Computed values

## wurtzite LiCl, under 3 GPa pressure
LDA results
theoretical band gap: 6.0 eV
experiment: LiCl (Fm-3m) at ambient pressure: band gap = 9.33 eV

## cubic GaAgCs₂Cl₆ (Fm3̄m)
SCAN results
theoretical band gap: 1.2 eV

## Ta3Nb5P8 (P3m1)
LAK results
theoretical band gap: 0.0 eV

## monoclinic In₄B₃P₇ (Cm)
PBE results
theoretical band gap: 0.2 eV